Calculated properties

Task: estimate the PBEsol result for the band of the O-H stretch of weakly hydrogen-bonded OH bonded to Si (the higher in wavenumber of 2 such; 2 modes per cell) at the reacting site before the step O-H* + Mo(NMe2)4 → O-Mo(NMe2)3* + HNMe2 on SiO2(101) (α-cristobalite, 4.9 single silanols/nm²) (computational cell 1.6 nm² in area) (remark: such values missed their lab check in r2SCAN+rVV10).
Answer: harmonic wavenumber (intensity-weighted mean) 3589 cm-1

Task: estimate the HSE06 at r²SCAN's lattice result for Ba on Hf's site next to S on O's site in monoclinic HfO2 in P21/c (charge +4, at a 3-fold site of O, C1 symmetry, local vibrational mode: the highest of 3, mainly a stretch of O-S) (remark: its lab check passed, but had no case like this).
Answer: harmonic wavenumber 985 cm-1

Task: estimate the rev-vdW-DF2 result for the band of the C-N stretch of N bonded to C and Mo (mixed with the symmetric Mo-N stretch of N bonded to C and Mo; the highest in wavenumber of 3 such; one mode per cell) at the reacting site after the step Si-H* + Mo(NtBu)2(NMe2)2 → Si-Mo(NtBu)2(NMe2)* + HNMe2 on Si(100)-(2×1):H with one H bonded to each Si of every dimer (computational cell 1.2 nm² in area) (remark: the product may have lower forms).
Answer: harmonic wavenumber 1220 cm-1

Q: What does rev-vdW-DF2 give for the band of the bend of CH bonded to two C, Ir and Pt (mixed with the bend of CH bonded to two C and Pt; twist of CH2 bonded to C and Ir; the 2nd highest in wavenumber of 5 such; one mode per cell) at the reacting site after the step Pt(MeCp)Me3 → C9H15Pt* + H* (Pt(MeCp)Me3 dissociates at a C-H bond of the ring's methyl) on clean Ir(111) (computational cell 1.0 nm² in area) (remark: such values missed their lab check in r2SCAN+rVV10; the product may have lower forms)?
A: The harmonic wavenumber is 1197 cm-1.